α-cristobalite SiO2(101) with 4.9 Si-H per nm², reaction aniline → NHPh* + H* (by N-H scission, opening one of the surface's Si-O bonds), 1.63 nm² cell
functional: ωB97M-V//r²SCAN+rVV10
remark: not checked against measurements
reaction energy (from the separated reactants to the adsorbed products): 0.89 eV